CCSD(T)//ωB97X-D3(BJ) predicts that the gas-phase dissociative electron attachment e⁻ + P(NHMe)3 → P(NHMe)2⁻ + NHMe (remark: not checked against measurements) has a thermodynamic threshold energy at 0 K of 2.73 eV.